ordered Hf$_{0.75}$Zr$_{0.25}$S$_{0.25}$Se$_{1.75}$, nanosheet
functional: BLYP
electron affinity χ: 4.8 eV